* MgFe2SiP (I4mm), on the lattice of CdFe2SiP: PBEsol lowest optical phonon at the zone centre (negative if imaginary) 180.1 cm⁻¹
* Mg4AuCu3 (P4/mmm): PET-MAD-S 1.6 (machine-learned potential) lowest optical phonon at the zone centre (negative if imaginary) 24.76 cm⁻¹
* Pd3Sn (Pmmn): PET-OMAD-S (machine-learned potential) lowest optical phonon at the zone centre (negative if imaginary) 73.39 cm⁻¹
* Zr2WN3 (P-3m1, no. 164): PET-OMat-S (machine-learned potential) lowest optical phonon at the zone centre (negative if imaginary) 113.5 cm⁻¹